{"compound": "AgBiSe3Sn", "space_group": "P3m1", "system": "element: Ag", "method": "PBEsol, harmonic", "single-axis r.m.s. vibration amplitude of silver at 298 K calculated with the PBEsol functional [Å]": 0.136}